DFT results

Within DFT (r2SCAN), V3WIr6 [P21/m] is found to have an average QTAIM charge of V of 1.27 e, an average QTAIM charge of W of 0.85 e and an average QTAIM charge of Ir of -0.77 e.